DFT results

## ordered HfS₀.₇₅Se₀.₇₅Te₀.₅ [P3m1]
r²SCAN+rVV10 results
average volume per atom: 25.7 Å^3/atom

## Pb₂Fe₂OS₂F₂ [I4/mmm], at a pressure of 6 GPa
PET-OMat-S (machine-learned potential) results
average volume per atom: 16.0 Å^3/atom

## CuGa₂AsSe₂ [I4̄m2]
PET-MAD-S 1.6 (machine-learned potential) results
average volume per atom: 22.3 Å^3/atom

## AlSiCN [P3m1]
DFT-LDA results
average volume per atom: 10.3 Å^3/atom

## PbHg4Se4Te [I-4m2]
r²SCAN results
average volume per atom: 32.6 Å^3/atom

## Rh4NiAu [P4/mmm]
MACE-MPA-0 (machine-learned potential) results
average volume per atom: 14.3 Å^3/atom

## Au2Sn [Cmc21]
PET-OMat-S (machine-learned potential) results
average volume per atom: 21.4 Å^3/atom

## CaAl₂SeTe₃ [P1]
r²SCAN results
average volume per atom: 32.8 Å^3/atom